DFT results

a mean-field microkinetic model on optB88-vdW//rev-vdW-DF2 (worse than guessing on published processes) predicts that Mo-on-Mo(110) thermal ALD (MoH(C5H5)(CO)3 → O2 → H2) (doses: 10 Pa for 2 s then 100 Pa for 10 s then 100 Pa for 10 s, with 5 s purges) (remark: this model missed its lab check; the model has no sink for the precursor's carbon, so any that stays limits growth; saturation is unsure, as dense layers rebuild the surface; self-limited growth) has a net per-cycle Mo growth at 400 °C of 3.6 atoms/nm².